We ran PBEsol+DMFT on an iron-on-manganese substitution in tetragonal LaMnSiN in P4/nmm (on 1 of 8 sublattice sites) and found that its largest local d moment surviving at long times in the paramagnet is 2.056 Bohr magnetons and its max. d-shell μ_inst is 2.671 Bohr magnetons.
When the (001) surface of CaNiSi2 in Cmcm (3.9 Å film) is calculated with PBEsol+DMFT, the largest local d moment surviving at long times in the paramagnet is 0.067 Bohr magnetons, the max. d-shell μ_inst is 0.960 Bohr magnetons and the quasiparticle mass renormalisation is 1.113.